Calculated properties

At the r2SCAN+rVV10 level, Ba2ScAlTe5 (space group Cmc21) shows a vibrational Helmholtz free energy at 50 K of 21 meV per atom, a vibrational Helmholtz free energy at 100 K of 13 meV per atom, a vibrational Helmholtz free energy at 200 K of -15 meV per atom, a vibrational Helmholtz free energy at 298 K of -55 meV per atom, a vibrational Helmholtz free energy at 600 K of -221 meV per atom and a vibrational Helmholtz free energy at 1000 K of -501 meV per atom.

At the r2SCAN+rVV10 level, SnP2O6F2 (space group P-3) shows a vibrational Helmholtz free energy at 50 K of 93 meV per atom, a vibrational Helmholtz free energy at 100 K of 91 meV per atom, a vibrational Helmholtz free energy at 200 K of 83 meV per atom, a vibrational Helmholtz free energy at 298 K of 69 meV per atom, a vibrational Helmholtz free energy at 600 K of -7 meV per atom and a vibrational Helmholtz free energy at 1000 K of -158 meV per atom.

At the r²SCAN level, In2Ti2O7 (space group C2/m) shows a vibrational Helmholtz free energy at 50 K of 68 meV per atom, a vibrational Helmholtz free energy at 100 K of 66 meV per atom, a vibrational Helmholtz free energy at 200 K of 57 meV per atom, a vibrational Helmholtz free energy at 298 K of 40 meV per atom, a vibrational Helmholtz free energy at 600 K of -47 meV per atom and a vibrational Helmholtz free energy at 1000 K of -218 meV per atom.

According to r²SCAN, ilmenite-type CuVO3 (space group R-3) has a vibrational Helmholtz free energy at 50 K of 65 meV per atom, a vibrational Helmholtz free energy at 100 K of 64 meV per atom, a vibrational Helmholtz free energy at 200 K of 55 meV per atom, a vibrational Helmholtz free energy at 298 K of 38 meV per atom, a vibrational Helmholtz free energy at 600 K of -48 meV per atom and a vibrational Helmholtz free energy at 1000 K of -219 meV per atom.

At the r²SCAN level, MgTaN2 (space group I4_1/amd) shows a vibrational Helmholtz free energy at 50 K of 72 meV per atom, a vibrational Helmholtz free energy at 100 K of 71 meV per atom, a vibrational Helmholtz free energy at 200 K of 63 meV per atom, a vibrational Helmholtz free energy at 298 K of 49 meV per atom, a vibrational Helmholtz free energy at 600 K of -29 meV per atom and a vibrational Helmholtz free energy at 1000 K of -188 meV per atom.

According to r²SCAN, YAuGeS3 (space group Pnma) has a vibrational Helmholtz free energy at 50 K of 30 meV per atom, a vibrational Helmholtz free energy at 100 K of 25 meV per atom, a vibrational Helmholtz free energy at 200 K of 3 meV per atom, a vibrational Helmholtz free energy at 298 K of -30 meV per atom, a vibrational Helmholtz free energy at 600 K of -173 meV per atom and a vibrational Helmholtz free energy at 1000 K of -423 meV per atom.

According to r²SCAN, normal spinel Mg2SnO4 has a vibrational Helmholtz free energy at 50 K of 72 meV per atom, a vibrational Helmholtz free energy at 100 K of 71 meV per atom, a vibrational Helmholtz free energy at 200 K of 65 meV per atom, a vibrational Helmholtz free energy at 298 K of 52 meV per atom, a vibrational Helmholtz free energy at 600 K of -24 meV per atom and a vibrational Helmholtz free energy at 1000 K of -179 meV per atom.

According to r²SCAN, Ir4Si5 (space group P21/m) has a vibrational Helmholtz free energy at 50 K of 47 meV per atom, a vibrational Helmholtz free energy at 100 K of 44 meV per atom, a vibrational Helmholtz free energy at 200 K of 31 meV per atom, a vibrational Helmholtz free energy at 298 K of 8 meV per atom, a vibrational Helmholtz free energy at 600 K of -100 meV per atom and a vibrational Helmholtz free energy at 1000 K of -302 meV per atom.

At the r²SCAN level, LaBiCu2O2S2 (space group P4mm) shows a vibrational Helmholtz free energy at 50 K of 36 meV per atom, a vibrational Helmholtz free energy at 100 K of 32 meV per atom, a vibrational Helmholtz free energy at 200 K of 12 meV per atom, a vibrational Helmholtz free energy at 298 K of -18 meV per atom, a vibrational Helmholtz free energy at 600 K of -151 meV per atom and a vibrational Helmholtz free energy at 1000 K of -385 meV per atom.

According to r2SCAN+U, CsNi2F6 (space group Fd-3m) has a vibrational Helmholtz free energy at 50 K of 45 meV per atom, a vibrational Helmholtz free energy at 100 K of 42 meV per atom, a vibrational Helmholtz free energy at 200 K of 27 meV per atom, a vibrational Helmholtz free energy at 298 K of 3 meV per atom, a vibrational Helmholtz free energy at 600 K of -112 meV per atom and a vibrational Helmholtz free energy at 1000 K of -322 meV per atom.

At the r2SCAN+rVV10 level, CrP2Se6 (space group R3) shows a vibrational Helmholtz free energy at 50 K of 34 meV per atom, a vibrational Helmholtz free energy at 100 K of 29 meV per atom, a vibrational Helmholtz free energy at 200 K of 9 meV per atom, a vibrational Helmholtz free energy at 298 K of -22 meV per atom, a vibrational Helmholtz free energy at 600 K of -159 meV per atom and a vibrational Helmholtz free energy at 1000 K of -399 meV per atom.

At the r²SCAN level, NbFeSb half-Heusler shows a vibrational Helmholtz free energy at 50 K of 38 meV per atom, a vibrational Helmholtz free energy at 100 K of 36 meV per atom, a vibrational Helmholtz free energy at 200 K of 22 meV per atom, a vibrational Helmholtz free energy at 298 K of -3 meV per atom, a vibrational Helmholtz free energy at 600 K of -119 meV per atom and a vibrational Helmholtz free energy at 1000 K of -333 meV per atom.

At the r²SCAN level, LiLa2VO6 (space group P-1) shows a vibrational Helmholtz free energy at 50 K of 65 meV per atom, a vibrational Helmholtz free energy at 100 K of 64 meV per atom, a vibrational Helmholtz free energy at 200 K of 54 meV per atom, a vibrational Helmholtz free energy at 298 K of 36 meV per atom, a vibrational Helmholtz free energy at 600 K of -54 meV per atom and a vibrational Helmholtz free energy at 1000 K of -228 meV per atom.

According to r²SCAN, Y4RuCd (space group F-43m) has a vibrational Helmholtz free energy at 50 K of 19 meV per atom, a vibrational Helmholtz free energy at 100 K of 12 meV per atom, a vibrational Helmholtz free energy at 200 K of -16 meV per atom, a vibrational Helmholtz free energy at 298 K of -55 meV per atom, a vibrational Helmholtz free energy at 600 K of -221 meV per atom and a vibrational Helmholtz free energy at 1000 K of -501 meV per atom.

According to r²SCAN, rhombohedral NdOF has a vibrational Helmholtz free energy at 50 K of 51 meV per atom, a vibrational Helmholtz free energy at 100 K of 49 meV per atom, a vibrational Helmholtz free energy at 200 K of 38 meV per atom, a vibrational Helmholtz free energy at 298 K of 18 meV per atom, a vibrational Helmholtz free energy at 600 K of -83 meV per atom and a vibrational Helmholtz free energy at 1000 K of -274 meV per atom.

According to r2SCAN+rVV10, CsSmS2 (space group R-3m) has a vibrational Helmholtz free energy at 50 K of 27 meV per atom, a vibrational Helmholtz free energy at 100 K of 21 meV per atom, a vibrational Helmholtz free energy at 200 K of -2 meV per atom, a vibrational Helmholtz free energy at 298 K of -36 meV per atom, a vibrational Helmholtz free energy at 600 K of -185 meV per atom and a vibrational Helmholtz free energy at 1000 K of -441 meV per atom.

At the r2SCAN+rVV10 level, RbTbZnTe3 (space group Cmcm) shows a vibrational Helmholtz free energy at 50 K of 17 meV per atom, a vibrational Helmholtz free energy at 100 K of 8 meV per atom, a vibrational Helmholtz free energy at 200 K of -23 meV per atom, a vibrational Helmholtz free energy at 298 K of -66 meV per atom, a vibrational Helmholtz free energy at 600 K of -242 meV per atom and a vibrational Helmholtz free energy at 1000 K of -536 meV per atom.

According to r²SCAN, Pd2Zn (space group Pnma) has a vibrational Helmholtz free energy at 50 K of 26 meV per atom, a vibrational Helmholtz free energy at 100 K of 22 meV per atom, a vibrational Helmholtz free energy at 200 K of 1 meV per atom, a vibrational Helmholtz free energy at 298 K of -32 meV per atom, a vibrational Helmholtz free energy at 600 K of -175 meV per atom and a vibrational Helmholtz free energy at 1000 K of -425 meV per atom.

At the r²SCAN level, NiAs-type MnAs shows a vibrational Helmholtz free energy at 50 K of 30 meV per atom, a vibrational Helmholtz free energy at 100 K of 26 meV per atom, a vibrational Helmholtz free energy at 200 K of 8 meV per atom, a vibrational Helmholtz free energy at 298 K of -22 meV per atom, a vibrational Helmholtz free energy at 600 K of -156 meV per atom and a vibrational Helmholtz free energy at 1000 K of -394 meV per atom.

At the r²SCAN level, MnTiVSe4 (space group Cm) shows a vibrational Helmholtz free energy at 50 K of 30 meV per atom, a vibrational Helmholtz free energy at 100 K of 26 meV per atom, a vibrational Helmholtz free energy at 200 K of 8 meV per atom, a vibrational Helmholtz free energy at 298 K of -22 meV per atom, a vibrational Helmholtz free energy at 600 K of -157 meV per atom and a vibrational Helmholtz free energy at 1000 K of -394 meV per atom.

At the r²SCAN level, BaNb2O6 (space group C2/m) shows a vibrational Helmholtz free energy at 50 K of 65 meV per atom, a vibrational Helmholtz free energy at 100 K of 62 meV per atom, a vibrational Helmholtz free energy at 200 K of 51 meV per atom, a vibrational Helmholtz free energy at 298 K of 32 meV per atom, a vibrational Helmholtz free energy at 600 K of -63 meV per atom and a vibrational Helmholtz free energy at 1000 K of -244 meV per atom.

At the r²SCAN level, tetragonal LaVO4 shows a vibrational Helmholtz free energy at 50 K of 68 meV per atom, a vibrational Helmholtz free energy at 100 K of 66 meV per atom, a vibrational Helmholtz free energy at 200 K of 56 meV per atom, a vibrational Helmholtz free energy at 298 K of 37 meV per atom, a vibrational Helmholtz free energy at 600 K of -54 meV per atom and a vibrational Helmholtz free energy at 1000 K of -230 meV per atom.

According to r2SCAN+U, SnVO4 (space group I4_1md) has a vibrational Helmholtz free energy at 50 K of 72 meV per atom, a vibrational Helmholtz free energy at 100 K of 71 meV per atom, a vibrational Helmholtz free energy at 200 K of 64 meV per atom, a vibrational Helmholtz free energy at 298 K of 50 meV per atom, a vibrational Helmholtz free energy at 600 K of -28 meV per atom and a vibrational Helmholtz free energy at 1000 K of -186 meV per atom.

According to r2SCAN+U, LiFeO2 (space group Pna2_1) has a vibrational Helmholtz free energy at 50 K of 72 meV per atom, a vibrational Helmholtz free energy at 100 K of 71 meV per atom, a vibrational Helmholtz free energy at 200 K of 64 meV per atom, a vibrational Helmholtz free energy at 298 K of 50 meV per atom, a vibrational Helmholtz free energy at 600 K of -27 meV per atom and a vibrational Helmholtz free energy at 1000 K of -184 meV per atom.

At the r²SCAN level, Be3Al2Si6O18 beryl shows a vibrational Helmholtz free energy at 50 K of 104 meV per atom, a vibrational Helmholtz free energy at 100 K of 104 meV per atom, a vibrational Helmholtz free energy at 200 K of 99 meV per atom, a vibrational Helmholtz free energy at 298 K of 90 meV per atom, a vibrational Helmholtz free energy at 600 K of 32 meV per atom and a vibrational Helmholtz free energy at 1000 K of -94 meV per atom.

At the r²SCAN level, EuTl2 (space group P6_3/mmc) shows a vibrational Helmholtz free energy at 50 K of 10 meV per atom, a vibrational Helmholtz free energy at 100 K of -2 meV per atom, a vibrational Helmholtz free energy at 200 K of -41 meV per atom, a vibrational Helmholtz free energy at 298 K of -92 meV per atom, a vibrational Helmholtz free energy at 600 K of -295 meV per atom and a vibrational Helmholtz free energy at 1000 K of -624 meV per atom.

At the r2SCAN+rVV10 level, Mg2Ga2Te5 (space group P-3m1) shows a vibrational Helmholtz free energy at 50 K of 23 meV per atom, a vibrational Helmholtz free energy at 100 K of 17 meV per atom, a vibrational Helmholtz free energy at 200 K of -9 meV per atom, a vibrational Helmholtz free energy at 298 K of -46 meV per atom, a vibrational Helmholtz free energy at 600 K of -203 meV per atom and a vibrational Helmholtz free energy at 1000 K of -471 meV per atom.

According to r²SCAN, NdMgSi2 (space group I4_1/amd) has a vibrational Helmholtz free energy at 50 K of 40 meV per atom, a vibrational Helmholtz free energy at 100 K of 38 meV per atom, a vibrational Helmholtz free energy at 200 K of 23 meV per atom, a vibrational Helmholtz free energy at 298 K of -2 meV per atom, a vibrational Helmholtz free energy at 600 K of -118 meV per atom and a vibrational Helmholtz free energy at 1000 K of -332 meV per atom.

At the r²SCAN level, SrMg2FeH8 (space group P-3m1) shows a vibrational Helmholtz free energy at 50 K of 148 meV per atom, a vibrational Helmholtz free energy at 100 K of 147 meV per atom, a vibrational Helmholtz free energy at 200 K of 142 meV per atom, a vibrational Helmholtz free energy at 298 K of 132 meV per atom, a vibrational Helmholtz free energy at 600 K of 81 meV per atom and a vibrational Helmholtz free energy at 1000 K of -31 meV per atom.

According to r2SCAN+rVV10, FeZr6Cl14 (space group Cmce) has a vibrational Helmholtz free energy at 50 K of 35 meV per atom, a vibrational Helmholtz free energy at 100 K of 31 meV per atom, a vibrational Helmholtz free energy at 200 K of 13 meV per atom, a vibrational Helmholtz free energy at 298 K of -15 meV per atom, a vibrational Helmholtz free energy at 600 K of -143 meV per atom and a vibrational Helmholtz free energy at 1000 K of -372 meV per atom.

At the r2SCAN+U level, Ca3CoScO6 (space group R-3c) shows a vibrational Helmholtz free energy at 50 K of 66 meV per atom, a vibrational Helmholtz free energy at 100 K of 65 meV per atom, a vibrational Helmholtz free energy at 200 K of 58 meV per atom, a vibrational Helmholtz free energy at 298 K of 44 meV per atom, a vibrational Helmholtz free energy at 600 K of -37 meV per atom and a vibrational Helmholtz free energy at 1000 K of -199 meV per atom.

According to r²SCAN, gamma''-NbNi3 (space group I4/mmm) has a vibrational Helmholtz free energy at 50 K of 36 meV per atom, a vibrational Helmholtz free energy at 100 K of 33 meV per atom, a vibrational Helmholtz free energy at 200 K of 19 meV per atom, a vibrational Helmholtz free energy at 298 K of -6 meV per atom, a vibrational Helmholtz free energy at 600 K of -124 meV per atom and a vibrational Helmholtz free energy at 1000 K of -341 meV per atom.